Calculated properties

r2SCAN run on interstitial F at the (101) twin boundary in C54 TiSi2, 1.24 solute atoms per nm², with a the shortest axis and c the longest finished: minimum F-Si internuclear distance = 1.69 Å, minimum F-Ti internuclear distance = 2.21 Å, net Bader charge of the F solute atom = -0.98 e, solute-induced expansion normal to the boundary (relative to the clean boundary) = 0.13 Å
r2SCAN run on cubic RuSi (Pm-3m), fluorine trapped by the ruthenium vacancy, F next to 3 Si and 1 Ru finished: shortest fluorine-silicon distance = 1.86 Å, shortest fluorine-ruthenium distance = 2.31 Å, d(F–V_Ru) with the vacancy at the nearest ideal Ru site = 0.84 Å
r2SCAN run on interstitial F at the Σ9 (221)[1-10] symmetric tilt grain boundary in fluorite CoSi2, 2.36 solute atoms per nm² (remark: the solute changed the boundary's structure) finished: minimum F-Si internuclear distance = 1.67 Å, minimum F-Co internuclear distance = 2.16 Å, net Bader charge of the F solute atom = -0.92 e, solute-induced expansion normal to the boundary (relative to the clean boundary) = 0.14 Å